Calculated properties

1. TiAlN2 [I41/amd], interstitial O, O takes a site of N and pushes that atom out, under 1 bar of O2, if no compound forms: PBEsol on rescaled r2SCAN geometries (remark: not checked against measurements) base-10 logarithm of the solid solubility of oxygen at 100 °C in atoms per matrix atom -12.3, base-10 logarithm of the solid solubility of oxygen at 400 °C in atoms per matrix atom -9.0, base-10 logarithm of the solid solubility of oxygen at 800 °C in atoms per matrix atom -7.3
2. TaC (tantalum monocarbide) [No. 225], interstitial O, H2O and H2 partial pressures of 1 bar each, compound formation neglected: PBEsol on rescaled r2SCAN geometries (remark: not checked against measurements) base-10 logarithm of the solid solubility of oxygen at 100 °C in atoms per matrix atom -64.2, base-10 logarithm of the solid solubility of oxygen at 400 °C in atoms per matrix atom -36.4, base-10 logarithm of the solid solubility of oxygen at 800 °C in atoms per matrix atom -23.4
3. Os [P63/mmc], O trapped at a vacancy, vacancies in equilibrium, under 1 bar of O2, if no compound forms: r2SCAN+rVV10 on rescaled r2SCAN geometries (remark: not checked against measurements) base-10 logarithm of the solid solubility of oxygen at 100 °C in atoms per matrix atom -36.7, base-10 logarithm of the solid solubility of oxygen at 400 °C in atoms per matrix atom -22.4, base-10 logarithm of the solid solubility of oxygen at 800 °C in atoms per matrix atom -15.7
4. HfN [Fm-3m], interstitial O, under 1 bar each of H2O and H2, if no compound forms: RPBE on rescaled r2SCAN geometries (remark: not checked against measurements) base-10 logarithm of the solid solubility of oxygen at 100 °C in atoms per matrix atom -29.7, base-10 logarithm of the solid solubility of oxygen at 400 °C in atoms per matrix atom -17.6, base-10 logarithm of the solid solubility of oxygen at 800 °C in atoms per matrix atom -11.9
5. Ti (titanium) [No. 194], interstitial O, H2O and H2 partial pressures of 1 bar each, compound formation neglected: r2SCAN+rVV10 on rescaled r2SCAN geometries (remark: the same calculation in r2SCAN missed its lab check on heats of solution; beyond the dilute limit, so only a formal value) base-10 logarithm of the solid solubility of oxygen at 100 °C in atoms per matrix atom 50.3, base-10 logarithm of the solid solubility of oxygen at 400 °C in atoms per matrix atom 26.9, base-10 logarithm of the solid solubility of oxygen at 800 °C in atoms per matrix atom 16.2
6. Ir (iridium) [No. 225], interstitial O, O2 partial pressure of 1 bar, provided no compound precipitates: PBEsol on rescaled r2SCAN geometries (remark: the same calculation in r2SCAN missed its lab check on heats of solution) base-10 logarithm of the solid solubility of oxygen at 100 °C in atoms per matrix atom -37.6, base-10 logarithm of the solid solubility of oxygen at 400 °C in atoms per matrix atom -23.0, base-10 logarithm of the solid solubility of oxygen at 800 °C in atoms per matrix atom -16.2
7. Cu (copper) [No. 225], bound vacancy–oxygen pair, equilibrium vacancies, 1 bar H2O + 1 bar H2, compound formation excluded: RPBE on rescaled r2SCAN geometries (remark: not checked against measurements) base-10 logarithm of the solid solubility of oxygen at 100 °C in atoms per matrix atom -38.7, base-10 logarithm of the solid solubility of oxygen at 400 °C in atoms per matrix atom -21.8, base-10 logarithm of the solid solubility of oxygen at 800 °C in atoms per matrix atom -13.8
8. Ni3Si [Pm-3m], interstitial O, under 1 bar of O2, if no compound forms: PBEsol on rescaled r2SCAN geometries (remark: not checked against measurements) base-10 logarithm of the solid solubility of oxygen at 100 °C in atoms per matrix atom -19.7, base-10 logarithm of the solid solubility of oxygen at 400 °C in atoms per matrix atom -13.0, base-10 logarithm of the solid solubility of oxygen at 800 °C in atoms per matrix atom -9.9
9. Au (gold) [No. 225], interstitial O, H2O and H2 partial pressures of 1 bar each, compound formation neglected: r2SCAN+rVV10 on rescaled r2SCAN geometries (remark: the same calculation in r2SCAN missed its lab check on heats of solution) base-10 logarithm of the solid solubility of oxygen at 100 °C in atoms per matrix atom -48.3, base-10 logarithm of the solid solubility of oxygen at 400 °C in atoms per matrix atom -27.5, base-10 logarithm of the solid solubility of oxygen at 800 °C in atoms per matrix atom -17.7
10. Zr (zirconium) [No. 194], interstitial O, O2 partial pressure of 1 bar, provided no compound precipitates: r²SCAN (remark: this method missed its lab check on heats of solution; beyond the dilute limit, so only a formal value) base-10 logarithm of the solid solubility of oxygen at 100 °C in atoms per matrix atom 76.7, base-10 logarithm of the solid solubility of oxygen at 400 °C in atoms per matrix atom 40.5, base-10 logarithm of the solid solubility of oxygen at 800 °C in atoms per matrix atom 23.8
11. TiB2 [P6/mmm], interstitial O, under 1 bar of O2, if no compound forms: RPBE on rescaled r2SCAN geometries (remark: not checked against measurements) base-10 logarithm of the solid solubility of oxygen at 100 °C in atoms per matrix atom -43.3, base-10 logarithm of the solid solubility of oxygen at 400 °C in atoms per matrix atom -26.3, base-10 logarithm of the solid solubility of oxygen at 800 °C in atoms per matrix atom -18.3
12. Ru (ruthenium metal) [No. 194], bound vacancy–oxygen pair, equilibrium vacancies, 1 bar H2O + 1 bar H2, compound formation excluded: r2SCAN+rVV10 on rescaled r2SCAN geometries (remark: not checked against measurements) base-10 logarithm of the solid solubility of oxygen at 100 °C in atoms per matrix atom -52.2, base-10 logarithm of the solid solubility of oxygen at 400 °C in atoms per matrix atom -29.8, base-10 logarithm of the solid solubility of oxygen at 800 °C in atoms per matrix atom -19.2
13. Nb (niobium metal) [No. 229], bound vacancy–oxygen pair, equilibrium vacancies, 1 bar H2O + 1 bar H2, compound formation excluded: r²SCAN (remark: not checked against measurements; beyond the dilute limit, so only a formal value) base-10 logarithm of the solid solubility of oxygen at 400 °C in atoms per matrix atom -1.7, base-10 logarithm of the solid solubility of oxygen at 800 °C in atoms per matrix atom -1.4
14. W [Pm-3n], interstitial O, under 1 bar of O2, if no compound forms: PBEsol on rescaled r2SCAN geometries (remark: the same calculation in r2SCAN missed its lab check on heats of solution) base-10 logarithm of the solid solubility of oxygen at 800 °C in atoms per matrix atom -2.3
15. Ti2N (dititanium nitride) [No. 136], interstitial O, H2O and H2 partial pressures of 1 bar each, compound formation neglected: PBEsol on rescaled r2SCAN geometries (remark: not checked against measurements; beyond the dilute limit, so only a formal value) base-10 logarithm of the solid solubility of oxygen at 100 °C in atoms per matrix atom 21.9, base-10 logarithm of the solid solubility of oxygen at 400 °C in atoms per matrix atom 11.2, base-10 logarithm of the solid solubility of oxygen at 800 °C in atoms per matrix atom 6.3
16. Pd (palladium) [No. 225], interstitial O, H2O and H2 partial pressures of 1 bar each, compound formation neglected: PBEsol on rescaled r2SCAN geometries (remark: the same calculation in r2SCAN missed its lab check on heats of solution; run without spin, though r2SCAN would give the crystal moments) base-10 logarithm of the solid solubility of oxygen at 100 °C in atoms per matrix atom -46.4, base-10 logarithm of the solid solubility of oxygen at 400 °C in atoms per matrix atom -26.6, base-10 logarithm of the solid solubility of oxygen at 800 °C in atoms per matrix atom -17.2
17. TiN (titanium mononitride) [No. 225], interstitial O, H2O and H2 partial pressures of 1 bar each, compound formation neglected: PBEsol on rescaled r2SCAN geometries (remark: not checked against measurements) base-10 logarithm of the solid solubility of oxygen at 100 °C in atoms per matrix atom -66.1, base-10 logarithm of the solid solubility of oxygen at 400 °C in atoms per matrix atom -37.8, base-10 logarithm of the solid solubility of oxygen at 800 °C in atoms per matrix atom -24.5
18. Pd2Si [P-62m], interstitial O, under 1 bar of O2, if no compound forms: RPBE on rescaled r2SCAN geometries (remark: not checked against measurements) base-10 logarithm of the solid solubility of oxygen at 100 °C in atoms per matrix atom -2.4, base-10 logarithm of the solid solubility of oxygen at 400 °C in atoms per matrix atom -3.1, base-10 logarithm of the solid solubility of oxygen at 800 °C in atoms per matrix atom -3.3
19. TiAl3 (titanium trialuminide) [No. 139], interstitial O, H2O and H2 partial pressures of 1 bar each, compound formation neglected: PBEsol on rescaled r2SCAN geometries (remark: not checked against measurements) base-10 logarithm of the solid solubility of oxygen at 100 °C in atoms per matrix atom -3.5, base-10 logarithm of the solid solubility of oxygen at 400 °C in atoms per matrix atom -2.6, base-10 logarithm of the solid solubility of oxygen at 800 °C in atoms per matrix atom -2.1
20. Co (cobalt) [No. 194], bound vacancy–oxygen pair, ferromagnetic phase, vacancy content at equilibrium, exposed to 1 bar of H2O and 1 bar of H2, barring compound precipitation: r2SCAN on rescaled RPBE geometries (remark: not checked against measurements; this functional tends to overestimate metals' moments) base-10 logarithm of the solid solubility of oxygen at 100 °C in atoms per matrix atom -37.1, base-10 logarithm of the solid solubility of oxygen at 400 °C in atoms per matrix atom -21.1, base-10 logarithm of the solid solubility of oxygen at 800 °C in atoms per matrix atom -13.5
21. Ta (tantalum metal) [No. 229], interstitial O, O2 partial pressure of 1 bar, provided no compound precipitates: RPBE on rescaled r2SCAN geometries (remark: the same calculation in r2SCAN missed its lab check on heats of solution; beyond the dilute limit, so only a formal value) base-10 logarithm of the solid solubility of oxygen at 100 °C in atoms per matrix atom 39.8, base-10 logarithm of the solid solubility of oxygen at 400 °C in atoms per matrix atom 20.2, base-10 logarithm of the solid solubility of oxygen at 800 °C in atoms per matrix atom 11.2
22. Hf (hafnium) [No. 194], bound vacancy–oxygen pair, equilibrium vacancies, 1 bar H2O + 1 bar H2, compound formation excluded: RPBE on rescaled r2SCAN geometries (remark: not checked against measurements; a site further from the vacancy may bind it more; beyond the dilute limit, so only a formal value) base-10 logarithm of the solid solubility of oxygen at 100 °C in atoms per matrix atom 7.9, base-10 logarithm of the solid solubility of oxygen at 400 °C in atoms per matrix atom 3.9, base-10 logarithm of the solid solubility of oxygen at 800 °C in atoms per matrix atom 2.1
23. Ni3Al (trinickel aluminide) [No. 221], interstitial O, O2 partial pressure of 1 bar, provided no compound precipitates: r2SCAN+rVV10 on rescaled r2SCAN geometries (remark: not checked against measurements; run without spin, though r2SCAN would give the crystal moments; beyond the dilute limit, so only a formal value) base-10 logarithm of the solid solubility of oxygen at 100 °C in atoms per matrix atom 1.7, base-10 logarithm of the solid solubility of oxygen at 400 °C in atoms per matrix atom -1.2
24. Al (aluminum) [No. 225], bound vacancy–oxygen pair, equilibrium vacancies, 1 bar H2O + 1 bar H2, compound formation excluded: RPBE on rescaled r2SCAN geometries (remark: not checked against measurements; beyond the dilute limit, so only a formal value) base-10 logarithm of the solid solubility of oxygen at 100 °C in atoms per matrix atom 2.6, base-10 logarithm of the solid solubility of oxygen at 400 °C in atoms per matrix atom 0.9, base-10 logarithm of the solid solubility of oxygen at 800 °C in atoms per matrix atom 0.3